DFT results

- C3 P1 Ta4 in R-3m, on the lattice of Zr4C3P: PET-OMat-S (machine-learned potential) GH 73.11 GPa, E_Hill 187.2 GPa, elastic stiffness c11 254.3 GPa, elastic stiffness c12 73.22 GPa, elastic stiffness c13 83.68 GPa, elastic stiffness c33 289.9 GPa
- ordered Hf0.5Zr0.5SnS4 in C2/m: PET-OMAD-S (machine-learned potential) GH 27.25 GPa, E_Hill 67.16 GPa, Poisson's ratio νH in the Hill approximation 0.232, longitudinal wave velocity of the polycrystalline aggregate 4.106 km s⁻¹, transverse acoustic velocity vT in polycrystalline form 2.425 km s⁻¹, Debye temperature from elastic wave velocities 282.1 K